First-principles data

1. α-cristobalite SiO₂(101) with single silanols (one OH per surface Si) at 4.9 per nm², reaction O-Si(nPr)(OMe)2* + H → O-Si(nPr)(OMe)* + MeOH (ligand's removal by a hydrogen atom; following O-H* + Si(nPr)(OMe)3 → O-Si(nPr)(OMe)2* + MeOH; the grafted Si is bonded to one O of the surface), 1.63 nm² slab cell: r2SCAN+rVV10 (remark: not checked against measurements) E_ads before reaction (negative = bound) -0.06 eV, reaction energy ΔE, separated reactants → separated products 0.84 eV, reaction energy from separated reactants to adsorbed products, before desorption 0.42 eV, ΔE_des of the gaseous product 0.43 eV
2. transition state of the gas-phase abstraction Ru(CH2CHCHCH2)(PhEt) + Cl → Ru(cyclo[C(CHCH3)CHCHCHCHCH])(CH2CHCHCH2) + HCl, doublet path; PhEt: ethylbenzene: ωB97X-D3(BJ) interatomic distance R(C-H) of the cleaving bond 1.60 angstrom, Mayer bond order of the scissile carbon–hydrogen bond 0.26, length of the forming Cl–H bond 1.42 angstrom, Mayer bond order of the incipient Cl···H bond 0.69
3. amorphous Ga₂O₃, O atom (bonded to 3 Ga; to 4 Ga without the defect; 2.44 Å from the defect) at an O vacancy (charge +2; the missing O was bonded to 3 Ga; nearest metals Ga at 2.1 Å, Ga at 2.1 Å, Ga at 2.3 Å, Ga at 2.7 Å and Ga at 3.1 Å): r2SCAN (remark: such values missed their lab check; a learned potential made the glass) nuclear quadrupole coupling constant C_Q of ¹⁷O 3.95 MHz, electric field gradient asymmetry parameter 0.64
4. gas-phase reaction AlH2(CF3) → AlH + CHF3: ωB97M(2)//PBE0-D3(BJ) (remark: not checked against measurements) ΔH_rxn at 298 K 89.3 kJ mol⁻¹
5. NH₃-assisted Si(NH₂)₂(OH)-NHSiH₃ + H2O reaction (aqueous Si–N cleavage, silicon nitride cluster model), 3 additional explicit H₂O, etchant at 1 mol L⁻¹, associative reaction path: PBE0-D3(BJ)/SMD//B3LYP-D4 (remark: this method missed its lab check; in ωB97M-V/SMD it lies below a neighboring minimum, so is no barrier from that side) free energy of the hydrogen-transfer transition state TS2 with respect to the isolated reactants at 25 °C 41.0 kJ mol⁻¹, Gibbs free energy change at 25 °C from the separated reactants to transition state 4 (H-transfer step) 28.0 kJ mol⁻¹
6. cubic titanium nitride (TiN) (space group Fm3̄m), relaxed [111] tensile loading at a fixed hydrostatic pressure of −2 GPa, stress and strain measured from equilibrium at that pressure: r2SCAN (remark: past the first instability in r2SCAN) transverse strain along [11̄0] at 30% tensile strain -3.5 %, transverse strain along [11̄0] at 32.5% tensile strain -3.5 %, transverse strain along [11̄0] at 35% tensile strain -3.5 %, transverse strain along [11̄0] at 37.5% tensile strain -3.5 %, transverse strain along [11̄0] at 40% tensile strain -3.6 %, transverse strain along [11̄0] at 42.5% tensile strain -3.6 %
7. Al(Me-amd)Cl₂* → AlCl₂* + Me-amd* on Al/Rh-terminated RhAl(110), Me-amd: N,N'-dimethylacetamidinate: harmonic transition-state theory on r2SCAN+rVV10//rev-vdW-DF2 (remark: the same calculation in rev-vdW-DF2 missed its lab check on barriers; a lower minimum than the products' lies just after the saddle) base-10 logarithm of the per-site reverse rate constant in s⁻¹ at 300 °C and unit coverages 12.0
8. pristine ruthenium (0001) substrate, C atom (in C9H10O3Ru; bonded to 3 C, and to Ru of the surface) of reacted tricarbonyl(2,3-dimethylbutadiene)ruthenium (split into C8H10O2Ru (on Ru) and CO (on Ru)), areal coverage of 0.99 per square nanometer: r2SCAN+rVV10 (remark: other products may be lower) lower end of the C–C bond-length range 1.46 angstrom, longest C–C bond 1.51 angstrom, r(C_ads–Ru_surf) 2.31 angstrom, vertical position with respect to the top non-H surface atom prior to adsorption 2.5 angstrom